DFT results

With r²SCAN, we obtain for a platinum substitutional on nickel in Ge2HfNbNi (C2/m) (sublattice concentration 1/6) a density of states within about 0.4 eV of the Fermi level of 0.469 states/eV per atom. Calculations on a neutral vacant selenium site (site 4 of 4) in MoSe8VW2 (Pmm2) (simulation box of 24 atoms) with v2-sregTM (remark: doubtful: the cells may be in different spin or electronic states, so their differences needn't come from the stated change) yield a density of states within about 0.4 eV of the Fermi level of 0.255 states/eV per atom.